BaGa₂Sb₂O₇ in R32, rhombohedral by DFT-r2SCAN => average QTAIM atomic volume of Ba 26.6 Å³, average QTAIM atomic volume of Ga 8.9 Å³, average QTAIM atomic volume of Sb 24.8 Å³, average QTAIM atomic volume of O 17.6 Å³
Zr₃ZnAl₂ in P4/mmm, tetragonal by DFT-r2SCAN => reflectivity (450 nm) 50 %, reflectivity (550 nm) 49 %, reflectivity (633 nm) 51 %, reflectivity (650 nm) 52 %